## Li2PbF6 (P-31m)
SevenNet-0 (machine-learned potential) results
lowest optical phonon at the zone centre (negative if imaginary): 132.3 cm⁻¹

## Mn₂Au₃Al (P4mm)
PBEsol+DMFT results
largest lasting moment of a d shell in the paramagnet: 3.817 μB
largest instantaneous moment of a d shell: 3.908 μB

## PbS₂O₈ (C2/m)
r²SCAN+rVV10 results
energy of formation: -1.22 eV/atom

## Sr₂Pt₂SiGe₅ (Amm2)
r2SCAN results
density of states within about 0.2 eV of the Fermi level: 0.311 states/eV per atom

## Ti₃Ta₂AlC₂ (P3m1), at the lattice parameters of Zr₃Ta₂AlC₂
r2SCAN results
mean distance to the nearest neighbour: 2.402 Å
mean distance from the Ti site to its first shell of neighbours: 2.894 Å

## Sc₂Rh₄PbAl (P4/mmm)
r2SCAN results
density: 9.571 g/cm³
mean distance to the nearest neighbour: 2.715 Å
lattice constant a: 4.358 Å
lattice constant c: 6.722 Å
mean distance from the Pb site to its 14 nearest neighbours: 2.978 Å

## Zr₃Cr₂C₂N₃ (I4mm)
PET-OMat-S (machine-learned potential) results
elastic constant C44: 106.0 GPa
Poisson's ratio (Hill average): 0.244
longitudinal speed of sound in a polycrystal: 7.699 km/s
transverse speed of sound in a polycrystal: 4.477 km/s
elastic Debye temperature: 657.9 K

## CaTiIrAl (P4/nmm), -1.5% biaxial strain in the (110) plane, other dimensions held
LDA results
remark: doubtful: the average over energy may be far from the value at the Fermi level itself, and can even change the other way
density of states within about 0.2 eV of the Fermi level: 0.363 states/eV per atom